Ba2SrMn2O8 (space group R-3m) by DFT (r2SCAN) => average volume per atom 15.1 Å³ per atom
BaHfAs2O8 (space group C2/m), under 4 GPa by DFT (PBEsol) => min. optical phonon freq. at Γ (imag. as negative) 10.34 cm^-1, relative permittivity εr (electronic contribution, averaged over directions) 3.450, n_avg (long-wavelength limit, mean over directions) 1.857
Cd3Zn2Sn (space group P4/mmm) by r²SCAN+SOC => calculated energy band gap 0.00 eV
Ru6GeSi2 (space group P-6) by AM05 => average volume per atom 13.5 Å³ per atom